{"compound": "α-quartz SiO2(0001) with 9.7 geminal silanols per nm²", "system": "etch step (*O)2Si(OH)2 + H2O(g) + H2O(g) → (*O)Si(OH)3 + *OH + H2O(g) (H2O breaking the Si-O back bond, with a second H2O as the proton's relay), 1.44 nm² cell", "method": "RPBE//r2SCAN+rVV10", "remark": "r2SCAN+rVV10 missed its lab check on barriers", "activation barrier (from the adsorbed state) [eV]": 2.42, "transition-state energy (relative to the separated reactants) [eV]": 2.01, "reverse barrier (from the adsorbed products) [eV]": 0.79}
{"compound": "(0001) surface of β-Si3N4 covered by 6.0 NH2 and 6.0 NH per nm²", "system": "reaction N-H* + ZrCl4 → N-ZrCl3* + HCl (first ligand exchange), 1.50 nm² cell", "method": "ωB97M-V//r2SCAN+rVV10", "remark": "r2SCAN+rVV10 missed its lab check on barriers; a higher saddle may lie on the way; other bonds change too", "activation barrier (from the adsorbed state) [eV]": 0.94, "overall barrier (largest rise from any state to a later one, desorption included) [eV]": 1.16}
{"compound": "otherwise hydrogen-terminated Ge(001) 2x1 surface", "system": "reaction SiHCl3(g) → SiHCl2* + Cl* (dissociative adsorption; SiHCl2 goes to the Ge atom and Cl to the Si atom) at the two atoms of one dimer (bare Ge and bare Si), 2.56 nm² cell", "method": "RPBE//r2SCAN+rVV10", "remark": "r2SCAN+rVV10 missed its lab check on barriers", "activation barrier (from the adsorbed state) [eV]": 0.17, "transition-state energy (relative to the separated reactants) [eV]": 0.55, "reverse barrier [eV]": 1.67, "overall barrier (largest rise from any state to a later one) [eV]": 0.55}
{"compound": "Si(111), with one H on each top Si atom", "system": "etch step (*Si)GeI3 + H(g) → *Si• + GeHI3(g) (H• breaking the last Ge-Si back bond, from the Ge side), 1.15 nm² cell", "method": "rev-vdW-DF2//r2SCAN+rVV10", "remark": "r2SCAN+rVV10 missed its lab check on barriers; semilocal DFT tends to lower or remove radicals' barriers", "activation barrier (from the adsorbed state) [eV]": 0.11, "transition-state energy (relative to the separated reactants) [eV]": 0.02}
{"compound": "amorphous MoO3, OH coverage 4.1 nm⁻² (native MoOx model)", "system": "reaction SiMe2(NMe2)2 → SiMe2(NMe2)* + NMe2* (SiMe2(NMe2)2 = bis(dimethylamino)dimethylsilane), 1.46 nm² cell", "method": "HSE06-D3(BJ)//r2SCAN+rVV10", "remark": "r2SCAN+rVV10 missed its lab check on barriers; a structure isn't fully relaxed; an electron probably moves on adsorption; one patch of a glass that a learned potential made; the adsorbed molecule is an ion", "activation barrier (from the adsorbed state) [eV]": 1.19}
{"compound": "4H-SiC(0001) with single-bilayer steps and hydrogen passivation everywhere but the reaction site", "system": "reaction SiF4(g) → SiF3* + F* (dissociative adsorption; SiF3 goes to the C atom and F to the Si atom) at an atom of a step's edge and a top atom bonded to it (bare C and bare Si), 2.62 nm² cell", "method": "HSE06-D3(BJ)//r2SCAN+rVV10", "remark": "r2SCAN+rVV10 missed its lab check on barriers", "activation barrier (from the adsorbed state) [eV]": 0.07, "transition-state energy (relative to the separated reactants) [eV]": -0.31, "reverse barrier [eV]": 2.40, "overall barrier (largest rise from any state to a later one) [eV]": 0.07}
{"compound": "clean (110) facet of Mo", "system": "reaction MoO2Cl2 → MoO2Cl2* (between the inhibitors) at a full inhibitor layer of ethanol (bound by EtOH → C2H5O* + ½ H2; 5.9 per nm²), 1.54 nm² cell", "method": "rev-vdW-DF2//r2SCAN+rVV10", "remark": "not checked against measurements; the adsorbed precursor is ionized, so this holds only at about one per cell; the inhibitors move aside, over an unknown barrier; the top may be a constrained point on the way into the layer", "activation barrier (from the adsorbed state) [eV]": 0.40}
{"compound": "model native oxide of Cu: Cu2O(100), bridging OH coverage 5.6 per nm²", "system": "reaction O-H* + Ru(C6H6)(chd) → O-Ru(C6H6)(chd·H)* (Ru(C6H6)(chd) = (benzene)(1,3-cyclohexadiene)ruthenium), 1.43 nm² cell", "method": "HSE06-D3(BJ)//r2SCAN+rVV10", "remark": "r2SCAN+rVV10 missed its lab check on barriers; a lower path may exist", "activation barrier (from the adsorbed state) [eV]": 1.70, "transition-state energy (relative to the separated reactants) [eV]": 0.63}
{"compound": "GaN(10-10) surface with one NH2 on every surface Ga atom and one H on every surface N atom", "system": "etch step *Ga + *NH2 + HF(g) → *Ga-F + NH3(g) (HF turning NH2 into NH3), 0.99 nm² cell", "method": "rev-vdW-DF2//r2SCAN+rVV10", "remark": "not checked against measurements; a barrierless path may exist; a higher saddle may lie on the way; the saddle covers only a later part of the step", "activation barrier (from the start of the path) [eV]": 0.57, "transition-state energy (relative to the separated reactants) [eV]": -0.55}
{"compound": "Si28B6P4O75 glass (a borophosphosilicate with Si, B and P in the atomic proportions 14:3:2)", "system": "reaction Si-O + HF → Si-F + H-O of one molecule with one Si-O bond, at the bond with the lowest transition state found", "method": "rev-vdW-DF2 on r2SCAN+rVV10 geometries", "remark": "barely checked against measurements; the glass is a bond-switching model; probably about 0.2 eV too low, to judge by coupled cluster on molecules", "activation barrier (from the molecule's lowest state beside the bond) [eV]": 0.86}
{"compound": "Br/Ge(111)", "system": "reaction H2(g) + Br* → H* + HBr(g) (exchange with a surface group; the two bonds swap partners) at a surface Ge atom, 1.25 nm² cell", "method": "r2SCAN+rVV10", "remark": "not checked against measurements; a higher saddle may lie on the way", "activation barrier (from the adsorbed state) [eV]": 1.47, "transition-state energy (relative to the separated reactants) [eV]": 2.08, "reverse barrier (from the adsorbed products) [eV]": 1.63, "overall barrier (largest rise from any state to a later one, desorption included) [eV]": 2.08}
{"compound": "hydroxylated β-Ga2O3(010) with a terminal-OH coverage of 5.8 per nm² and a bridging-OH coverage of 5.8 per nm²", "system": "reaction OH* + aniline → NHPh* + H2O (surface group's replacement), 1.37 nm² cell", "method": "ωB97M-V//r2SCAN+rVV10", "remark": "not checked against measurements; a higher saddle may lie on the way; the barrier may be largely the molecule's release from another site", "activation barrier (from the adsorbed state) [eV]": 1.13, "transition-state energy (relative to the separated reactants) [eV]": -0.21, "reverse barrier (from the adsorbed products) [eV]": 0.15, "overall barrier (largest rise from any state to a later one, desorption included) [eV]": 1.50}
{"compound": "mixed-dimer (2×4) reconstruction of clean InP(001)", "system": "reaction H2O(g) → OH* + H* (dissociative adsorption; OH goes to the In atom and H to the P atom) at the two atoms of one dimer (bare In and bare P), 2.77 nm² cell", "method": "ωB97M-V//r2SCAN+rVV10", "remark": "r2SCAN+rVV10 missed its lab check on barriers", "activation barrier (from the adsorbed state) [eV]": 1.06, "transition-state energy (relative to the separated reactants) [eV]": 0.47, "reverse barrier [eV]": 0.91}
{"compound": "hydroxylated monoclinic HfO2(001) with 7.6×10¹⁴ cm⁻² bridging OH groups", "system": "reaction O-H* + O-MoO2Cl* → (O)2MoO2* + HCl (later ligand exchange; following O-H* + MoO2Cl2 → O-MoO2Cl* + HCl; the grafted Mo is bonded to two O and one OH of the surface), 1.06 nm² cell", "method": "HSE06-D3(BJ)//r2SCAN+rVV10", "remark": "r2SCAN+rVV10 missed its lab check on barriers; a lower path may exist; the products lie above the transition state; the saddle covers only part of the step", "activation barrier [eV]": 0.55, "overall barrier (largest rise from any state to a later one, desorption included) [eV]": 1.73}
{"compound": "amorphous Al2O3 with 7.2×10¹⁴ OH/cm²", "system": "reaction CoCp(CO)2 → Co(CO)2* + C5H5* (CoCp(CO)2 = dicarbonyl(cyclopentadienyl)cobalt), 1.11 nm² cell", "method": "rev-vdW-DF2//r2SCAN+rVV10", "remark": "r2SCAN+rVV10 missed its lab check on barriers; a higher saddle may lie on the way; includes a surface proton's move; one patch of a glass that a learned potential made; other bonds change too; the saddle covers only part of the step; the slab has a lower form", "activation barrier (from the adsorbed state) [eV]": 2.34}
{"compound": "YF3(010)", "system": "ligand transfer F* + SiCl2(CH3)2 → Cl* + SiFCl(CH3)2, which hands Cl to a top Y atom (originally bonded to 8 F), 1.66 nm² cell", "method": "ωB97M-V//r2SCAN+rVV10", "remark": "r2SCAN+rVV10 missed its lab check on barriers; a higher saddle may lie on the way; the saddle covers only a later part of the step", "activation barrier (from the adsorbed state) [eV]": 0.57, "transition-state energy (relative to the separated reactants) [eV]": -0.05, "overall barrier (largest rise from any state to a later one, desorption included) [eV]": 0.77}